Simulation summary

a-In-Zn-O (cation ratio In:Zn = 1:2), O atom (bonded to 4 Zn; 3.62 Å from the defect) at interstitial H (charge -1; as H on metal; nearest metals Zn at 1.7 Å, Zn at 2.0 Å, In at 2.0 Å, In at 2.8 Å and Zn at 3.3 Å) / HSE06 on r2SCAN geometries (remark: such values missed their lab check; a learned potential made the glass; it may ionize in a larger cell; usually not the lowest form at this charge) / ¹⁷O QCC (C_Q) 2.09 MHz